Relaxed structures from a DFT study of interstitial Ag at the Te core of the 30° Shockley partial in CdTe (F-43m)

They can include metastable forms and reference structures, such as a clean host or a free molecule. Learned potentials proposed many of the starting structures, and made any amorphous part.

Carriers that the clean core traps (288 Cd and 288 Te atoms, charge +2), relaxed in r2SCAN:
576
Lattice="24.8616 -22.7179 1.0841 23.4425 22.7179 -1.3517 0 0 18.5481" pbc="T T T"
Cd 33.177 11.863 -0.654
Cd 17.092 11.759 -0.558
Te 17.127 14.617 -0.553
Te 27.881 7.091 -0.457
Cd 30.539 8.06 -0.527
Te 22.471 10.838 -0.489
Te 30.517 10.888 -0.546
Cd 25.148 11.793 -0.486
Te 25.168 14.633 -0.459
Cd 19.819 15.55 -0.472
Cd 27.84 15.6 -0.496
Cd 27.959 4.262 -0.363
Cd 22.485 7.997 -0.449
Te 19.884 18.4 -0.388
Te 27.886 18.437 -0.411
Cd 22.577 19.368 -0.368
Te 22.936 -0.493 -0.087
Te 30.879 -0.501 -0.13
Cd 25.581 0.479 -0.119
Cd 33.492 0.518 -0.131
Cd 17.732 0.463 -0.047
Te 28.433 -4.259 0.073
Cd 23.092 -3.324 0.094
Cd 31.11 -3.338 0.107
Te 20.442 -4.299 0.207
Te 36.626 -4.204 0.202
Cd 20.472 -7.13 0.269
Cd 36.603 -7.088 0.316
Te 17.823 -8.128 0.428
Cd 15.14 -3.515 0.388
Cd 12.422 -7.107 0.639
Cd 39.338 -3.384 0.609
Te 9.743 -8.031 0.749
Te 12.437 -4.278 0.744
Cd 7.112 -3.303 0.88
Te 39.601 -0.507 0.918
Te 47.597 -0.505 0.851
Cd 12.507 0.46 0.947
Cd 44.948 0.462 0.918
Te 7.197 -0.464 1.016
Cd 4.556 0.51 1.087
Te 4.851 3.336 1.312
Cd 7.55 4.286 1.332
Cd 39.951 4.368 1.329
Te 13.055 3.22 1.402
Te 7.638 7.127 1.417
Te 39.927 7.171 1.418
Cd 10.345 8.016 1.524
Cd 37.239 0.755 1.572
Te 37.249 3.511 1.641
Cd 34.534 8.127 1.633
Cd 13.068 11.798 1.628
Te 15.739 6.967 1.71
Te 34.532 10.941 1.654
Cd 15.798 4.093 1.771
Te 31.896 7.12 1.789
Cd 18.415 7.951 1.814
Te 18.433 10.807 1.766
Te 26.501 10.863 1.83
Cd 21.115 11.761 1.828
Cd 29.17 11.827 1.778
Te 21.151 14.609 1.847
Te 29.182 14.66 1.812
Te 21.268 3.289 1.926
Cd 31.935 4.298 1.869
Te 23.854 7.074 1.873
Cd 26.525 8.028 1.862
Cd 23.831 15.571 1.864
Te 23.893 18.413 1.947
Cd 26.571 19.393 1.919
Te 29.308 3.299 1.965
Cd 23.938 4.239 1.963
Te 26.899 -0.489 2.214
Te 34.871 -0.498 2.202
Cd 21.552 0.469 2.192
Cd 29.544 0.477 2.183
Te 18.91 -0.499 2.313
Cd 24.389 -18.447 2.44
Te 24.415 -4.264 2.427
Te 32.498 -4.251 2.441
Cd 27.081 -3.323 2.391
Te 21.71 -19.427 2.52
Te 24.465 -15.612 2.533
Cd 27.146 -14.652 2.49
Te 27.173 -11.812 2.526
Cd 29.855 -10.873 2.525
Te 29.852 -8.026 2.495
Cd 24.477 -7.1 2.507
Cd 32.537 -7.11 2.538
Cd 35.191 -3.366 2.485
Cd 19.052 -3.334 2.484
Cd 19.182 -14.656 2.643
Te 35.24 -11.844 2.598
Cd 21.835 -10.876 2.594
Te 37.95 -8.05 2.648
Te 21.807 -8.047 2.595
Te 19.166 -11.839 2.713
Cd 16.455 -7.152 2.718
Te 16.43 -4.34 2.734
Cd 40.649 -7.157 2.847
Cd 13.773 -10.863 2.862
Te 13.768 -8.044 2.935
Te 40.706 -4.292 2.926
Cd 43.42 -3.372 3.018
Cd 8.407 -7.087 3.078
Cd 11.118 -3.271 3.088
Te 8.45 -4.26 3.168
Te 43.606 -0.524 3.231
Cd 40.994 0.51 3.243
Te 11.194 -0.456 3.266
Cd 8.566 0.511 3.308
Te 3.256 -0.482 3.402
Cd 0.604 0.476 3.455
Te 8.916 3.331 3.63
Te 41.184 3.314 3.633
Cd 11.671 4.146 3.737
Cd 38.586 8.112 3.747
Te 11.696 7.018 3.824
Te 35.898 7.215 3.942
Cd 35.854 4.418 3.972
Cd 14.387 7.95 4.014
Te 14.406 10.817 3.953
Cd 33.178 11.868 3.981
Te 14.938 -0.628 4.08
Te 17.208 3.221 4.126
Te 19.807 7.052 4.138
Cd 30.539 8.061 4.11
Te 22.475 10.841 4.147
Te 30.519 10.889 4.09
Cd 17.091 11.759 4.079
Te 17.127 14.617 4.084
Cd 27.848 15.605 4.137
Te 33.282 3.325 4.197
Cd 19.87 4.209 4.228
Te 27.882 7.09 4.181
Cd 22.486 8 4.185
Cd 25.152 11.797 4.151
Te 25.174 14.637 4.177
Cd 19.819 15.552 4.167
Te 27.903 18.441 4.222
Te 25.3 3.298 4.296
Cd 27.955 4.259 4.276
Te 19.887 18.402 4.252
Cd 22.58 19.366 4.277
Te 22.883 -0.485 4.528
Te 30.879 -0.499 4.521
Cd 25.534 0.474 4.511
Cd 33.492 0.521 4.513
Cd 17.451 0.395 4.642
Cd 28.382 -18.434 4.718
Te 28.433 -4.259 4.724
Cd 23.043 -3.316 4.729
Cd 31.11 -3.337 4.749
Te 25.699 -19.41 4.752
Te 28.477 -15.595 4.804
Cd 31.163 -14.647 4.82
Te 31.209 -11.801 4.844
Te 25.816 -8.035 4.833
Cd 28.493 -7.102 4.813
Te 20.383 -4.259 4.825
Te 36.628 -4.206 4.838
Cd 20.428 -18.445 4.853
Cd 23.151 -14.656 4.862
Te 23.158 -11.821 4.913
Cd 25.836 -10.874 4.85
Cd 33.901 -10.881 4.907
Te 33.917 -8.021 4.863
Cd 20.448 -7.088 4.903
Te 20.473 -15.618 4.961
Cd 17.811 -10.887 5.027
Te 17.791 -8.067 5.041
Cd 36.606 -7.089 4.952
Cd 15.075 -3.236 5.059
Te 15.123 -11.791 5.169
Cd 39.339 -3.385 5.246
Cd 12.422 -7.086 5.264
Te 9.746 -8.028 5.383
Te 12.43 -4.269 5.371
Cd 7.133 -3.297 5.498
Te 47.601 -0.508 5.51
Te 7.235 -0.458 5.62
Te 39.601 -0.507 5.553
Cd 44.951 0.455 5.564
Cd 12.842 0.365 5.656
Cd 4.59 0.507 5.716
Te 4.863 3.336 5.941
Cd 7.565 4.282 5.944
Cd 39.955 4.38 5.966
Te 7.646 7.124 6.047
Te 13.053 3.221 6.067
Te 39.928 7.183 6.055
Cd 10.355 8.01 6.127
Cd 37.245 0.765 6.208
Te 37.252 3.519 6.277
Te 15.745 6.999 6.348
Cd 34.531 8.129 6.27
Te 34.528 10.943 6.291
Cd 13.071 11.794 6.26
Cd 15.76 4.129 6.381
Te 31.893 7.118 6.427
Cd 18.424 7.964 6.446
Te 18.439 10.819 6.403
Cd 29.172 11.83 6.413
Te 29.186 14.663 6.447
Cd 31.928 4.296 6.508
Te 23.855 7.077 6.509
Cd 26.525 8.029 6.498
Te 26.504 10.865 6.467
Cd 21.122 11.768 6.464
Te 21.16 14.616 6.485
Cd 23.842 15.576 6.501
Te 21.264 3.295 6.565
Te 29.3 3.297 6.605
Cd 23.932 4.242 6.601
Te 23.913 18.419 6.585
Cd 26.595 19.398 6.555
Te 34.88 -0.496 6.839
Cd 21.514 0.47 6.818
Cd 29.51 0.473 6.82
Te 18.87 -0.477 6.939
Te 26.858 -0.486 6.852
Cd 27.054 -3.319 7.027
Cd 24.394 -18.452 7.081
Cd 27.152 -14.657 7.13
Te 29.86 -8.03 7.131
Cd 24.458 -7.089 7.146
Te 24.382 -4.253 7.061
Te 32.505 -4.252 7.077
Cd 35.197 -3.365 7.122
Cd 19.006 -3.304 7.124
Te 21.715 -19.434 7.159
Te 24.472 -15.617 7.17
Te 27.181 -11.817 7.163
Te 35.243 -11.848 7.226
Cd 21.822 -10.854 7.229
Cd 29.862 -10.876 7.164
Te 21.782 -8.022 7.229
Cd 32.542 -7.11 7.173
Cd 19.173 -14.611 7.282
Te 37.951 -8.053 7.284
Cd 16.433 -7.104 7.342
Te 16.376 -4.292 7.344
Te 19.143 -11.79 7.353
Cd 13.767 -10.857 7.495
Cd 40.65 -7.158 7.485
Te 13.76 -8.039 7.564
Te 40.705 -4.293 7.563
Cd 8.41 -7.079 7.707
Cd 43.419 -3.374 7.657
Cd 11.118 -3.261 7.696
Te 8.451 -4.251 7.802
Te 11.218 -0.439 7.849
Te 43.598 -0.525 7.87
Cd 8.585 0.523 7.914
Cd 40.989 0.512 7.878
Te 3.309 -0.478 8.05
Cd 0.647 0.471 8.099
Te 8.913 3.342 8.261
Te 41.184 3.316 8.267
Cd 11.652 4.201 8.339
Cd 38.589 8.124 8.385
Te 11.691 7.059 8.456
Cd 35.855 4.424 8.608
Te 35.901 7.222 8.578
Te 14.408 10.828 8.593
Cd 33.172 11.865 8.618
Te 17.2 3.249 8.746
Cd 14.391 7.963 8.651
Cd 30.532 8.057 8.748
Te 30.514 10.886 8.728
Cd 17.095 11.762 8.717
Te 17.13 14.62 8.722
Te 33.284 3.327 8.831
Te 19.809 7.062 8.776
Te 27.875 7.084 8.82
Cd 22.49 8.004 8.821
Te 22.479 10.845 8.785
Cd 25.156 11.801 8.787
Te 25.183 14.641 8.815
Cd 19.823 15.552 8.804
Cd 27.857 15.611 8.773
Te 14.939 -0.597 8.858
Te 25.285 3.292 8.937
Cd 19.866 4.222 8.858
Cd 27.942 4.252 8.916
Te 19.891 18.402 8.888
Te 27.923 18.449 8.863
Cd 22.585 19.366 8.908
Te 30.881 -0.502 9.142
Cd 33.492 0.522 9.142
Te 22.815 -0.478 9.185
Cd 25.48 0.464 9.153
Te 28.433 -4.262 9.345
Cd 17.463 0.438 9.27
Te 25.713 -19.412 9.39
Cd 28.398 -18.442 9.352
Te 28.486 -15.602 9.442
Cd 28.495 -7.104 9.443
Cd 23.013 -3.307 9.368
Cd 31.11 -3.339 9.381
Cd 20.429 -18.446 9.482
Cd 23.153 -14.658 9.493
Cd 31.174 -14.656 9.454
Te 23.162 -11.824 9.531
Te 31.213 -11.809 9.482
Cd 25.839 -10.877 9.48
Cd 33.904 -10.883 9.535
Te 25.819 -8.039 9.454
Te 33.919 -8.023 9.499
Cd 20.424 -7.073 9.543
Te 20.341 -4.239 9.468
Te 36.629 -4.206 9.475
Te 20.475 -15.619 9.578
Cd 36.607 -7.09 9.587
Cd 17.793 -10.82 9.671
Te 17.745 -7.991 9.701
Cd 15.045 -3.238 9.682
Te 15.122 -11.777 9.805
Cd 12.409 -7.101 9.889
Cd 39.339 -3.384 9.883
Te 9.733 -8.03 10.02
Te 12.414 -4.282 9.991
Cd 7.154 -3.286 10.136
Te 47.601 -0.507 10.135
Te 39.598 -0.506 10.189
Cd 12.751 0.469 10.191
Cd 44.952 0.46 10.195
Te 7.336 -0.448 10.283
Cd 4.668 0.494 10.368
Te 4.873 3.329 10.582
Cd 7.57 4.274 10.583
Cd 39.952 4.375 10.601
Te 13.005 3.28 10.695
Te 7.648 7.117 10.69
Te 39.926 7.179 10.688
Cd 37.238 0.76 10.841
Cd 10.345 8.032 10.759
Te 37.25 3.516 10.912
Cd 34.534 8.134 10.905
Te 34.533 10.949 10.926
Cd 13.071 11.802 10.898
Cd 15.727 4.13 10.978
Te 15.741 6.997 10.992
Te 18.438 10.813 11.042
Cd 31.932 4.298 11.142
Te 23.844 7.064 11.148
Te 31.896 7.12 11.062
Cd 18.424 7.958 11.085
Cd 26.514 8.023 11.136
Te 26.5 10.86 11.105
Cd 21.121 11.764 11.101
Cd 29.168 11.831 11.05
Te 21.159 14.613 11.122
Te 29.189 14.666 11.087
Cd 23.841 15.573 11.136
Te 21.234 3.28 11.205
Te 29.304 3.297 11.238
Cd 23.912 4.226 11.244
Te 23.91 18.416 11.22
Cd 26.59 19.394 11.187
Cd 29.527 0.473 11.443
Te 26.88 -0.495 11.455
Te 34.873 -0.498 11.472
Cd 21.43 0.456 11.491
Cd 24.398 -18.452 11.713
Te 24.396 -4.265 11.669
Te 32.503 -4.255 11.711
Cd 27.065 -3.327 11.652
Te 18.751 -0.482 11.656
Te 21.717 -19.43 11.791
Te 24.472 -15.617 11.803
Cd 27.153 -14.658 11.763
Te 27.181 -11.817 11.797
Cd 29.862 -10.877 11.797
Te 21.796 -8.042 11.834
Te 29.858 -8.03 11.765
Cd 24.468 -7.101 11.769
Cd 32.542 -7.114 11.809
Cd 35.194 -3.366 11.757
Cd 19.004 -3.311 11.794
Cd 19.175 -14.634 11.9
Te 19.156 -11.814 11.947
Te 35.24 -11.831 11.864
Cd 21.833 -10.872 11.853
Te 37.952 -8.046 11.923
Cd 16.394 -7.013 12.021
Cd 13.775 -10.85 12.135
Cd 40.651 -7.155 12.121
Te 16.311 -4.167 12.068
Te 13.75 -8.026 12.204
Te 40.706 -4.29 12.2
Cd 8.413 -7.073 12.348
Cd 43.421 -3.371 12.291
Cd 11.151 -3.31 12.336
Te 8.467 -4.239 12.452
Te 11.406 -0.467 12.527
Te 43.6 -0.523 12.502
Cd 40.989 0.511 12.513
Cd 8.72 0.5 12.59
Te 3.297 -0.481 12.657
Cd 0.638 0.475 12.722
Te 8.922 3.33 12.906
Te 41.184 3.315 12.902
Cd 11.627 4.256 12.981
Cd 38.585 8.11 13.02
Te 11.683 7.097 13.097
Cd 35.853 4.417 13.243
Te 35.897 7.214 13.214
Te 14.408 10.835 13.232
Cd 14.39 7.973 13.291
Cd 33.171 11.857 13.253
Te 17.126 3.193 13.397
Te 19.785 7.021 13.417
Cd 30.534 8.056 13.382
Te 22.468 10.825 13.421
Te 30.512 10.884 13.364
Cd 17.096 11.766 13.354
Cd 25.144 11.79 13.423
Te 17.13 14.622 13.359
Cd 19.822 15.554 13.44
Cd 27.848 15.604 13.411
Te 33.282 3.323 13.467
Cd 19.825 4.174 13.5
Cd 27.952 4.256 13.548
Te 27.877 7.086 13.454
Cd 22.468 7.98 13.459
Te 25.174 14.631 13.451
Te 19.888 18.403 13.524
Te 27.908 18.443 13.499
Cd 22.582 19.367 13.543
Te 25.296 3.292 13.567
Te 22.892 -0.5 13.76
Te 30.878 -0.503 13.777
Cd 25.544 0.467 13.759
Cd 33.49 0.519 13.779
Te 25.713 -19.41 14.026
Cd 28.399 -18.441 13.987
Te 28.433 -4.262 13.979
Cd 23.058 -3.329 13.988
Cd 31.111 -3.34 14.015
Cd 20.429 -18.446 14.117
Te 28.484 -15.601 14.078
Cd 23.152 -14.66 14.126
Cd 31.169 -14.651 14.089
Te 31.21 -11.805 14.12
Cd 25.838 -10.879 14.115
Te 25.818 -8.039 14.088
Te 33.916 -8.021 14.138
Cd 28.495 -7.105 14.078
Te 20.401 -4.296 14.065
Te 36.628 -4.205 14.112
Cd 17.595 0.48 14.091
Te 20.472 -15.618 14.21
Te 23.16 -11.826 14.167
Cd 33.901 -10.881 14.18
Cd 20.457 -7.129 14.164
Cd 36.605 -7.088 14.226
Cd 17.809 -10.899 14.269
Te 17.785 -8.074 14.263
Te 15.119 -11.792 14.44
Cd 12.408 -7.134 14.544
Cd 15.073 -3.48 14.538
Cd 39.338 -3.384 14.519
Te 9.727 -8.037 14.662
Te 12.389 -4.303 14.672
Cd 7.135 -3.288 14.778
Te 39.598 -0.507 14.825
Te 47.6 -0.506 14.762
Cd 44.95 0.46 14.829
Te 7.297 -0.447 14.875
Cd 4.631 0.5 14.971
Cd 12.437 0.539 14.973
Te 4.866 3.331 15.221
Cd 7.563 4.278 15.223
Cd 39.952 4.371 15.237
Te 12.979 3.305 15.328
Te 7.642 7.12 15.324
Te 39.926 7.174 15.324
Te 15.045 -0.658 15.371
Cd 10.34 8.029 15.421
Cd 37.238 0.758 15.478
Te 37.249 3.514 15.548
Cd 34.529 8.118 15.544
Cd 13.068 11.801 15.54
Te 15.73 6.988 15.628
Te 34.521 10.931 15.564
Cd 15.732 4.124 15.674
Te 31.89 7.114 15.698
Cd 18.416 7.952 15.725
Te 18.433 10.807 15.677
Te 26.497 10.86 15.741
Cd 21.117 11.76 15.736
Cd 29.166 11.822 15.689
Te 29.172 14.655 15.726
Te 21.265 3.286 15.831
Cd 31.932 4.293 15.779
Te 23.85 7.076 15.783
Cd 26.522 8.026 15.771
Te 21.155 14.609 15.757
Cd 23.836 15.572 15.772
Cd 26.579 19.398 15.824
Te 29.304 3.295 15.874
Cd 23.938 4.244 15.872
Te 23.901 18.415 15.856
Te 26.88 -0.49 16.099
Te 34.872 -0.498 16.109
Cd 21.691 0.491 16.109
Cd 29.529 0.471 16.082
Te 19.075 -0.562 16.242
Cd 24.395 -18.45 16.349
Te 24.407 -4.267 16.312
Te 32.5 -4.254 16.349
Cd 27.075 -3.322 16.29
Te 21.714 -19.43 16.427
Te 24.468 -15.615 16.44
Cd 27.149 -14.656 16.398
Te 27.177 -11.815 16.434
Cd 29.859 -10.875 16.436
Te 29.855 -8.028 16.403
Cd 24.473 -7.104 16.407
Cd 32.54 -7.112 16.448
Cd 19.125 -3.403 16.422
Cd 35.193 -3.366 16.395
Cd 19.176 -14.639 16.538
Te 35.237 -11.833 16.509
Cd 21.831 -10.882 16.493
Te 21.802 -8.05 16.482
Te 19.151 -11.82 16.588
Te 37.949 -8.048 16.561
Cd 16.471 -7.32 16.646
Te 16.532 -4.5 16.687
Cd 13.762 -10.887 16.777
Te 13.752 -8.066 16.849
Cd 40.649 -7.155 16.759
Te 40.704 -4.29 16.837
Cd 43.419 -3.371 16.928
Cd 8.396 -7.099 16.994
Cd 11.087 -3.334 17.014
Te 8.418 -4.268 17.093
Te 43.6 -0.523 17.138
Te 11.094 -0.492 17.211
Cd 40.988 0.509 17.151
Te 3.289 -0.476 17.283
Cd 8.47 0.544 17.262
Cd 0.63 0.475 17.353
Te 41.182 3.313 17.54
Te 8.895 3.345 17.556
Cd 11.629 4.219 17.666
Te 11.68 7.067 17.748
Cd 38.585 8.1 17.66
Cd 35.854 4.413 17.882
Te 35.896 7.209 17.853
Cd 14.385 7.959 17.937
Te 14.405 10.823 17.869
Te 17.205 3.221 18.014
Te 33.282 3.322 18.106
Cd 19.884 4.211 18.137
Te 19.803 7.049 18.051
Te 15.098 -0.688 18.197
Te 25.304 3.298 18.203
Cd 28.389 -18.436 18.625
Te 25.705 -19.41 18.663
Te 28.478 -15.597 18.715
Cd 31.166 -14.652 18.728
Te 25.816 -8.037 18.732
Cd 28.493 -7.103 18.717
Cd 20.427 -18.448 18.754
Cd 23.149 -14.66 18.767
Te 23.157 -11.825 18.811
Te 31.207 -11.805 18.757
Cd 25.835 -10.877 18.754
Cd 33.899 -10.882 18.824
Te 33.914 -8.022 18.778
Te 20.47 -15.62 18.852
Cd 17.825 -10.945 18.944
Te 15.123 -11.803 19.082
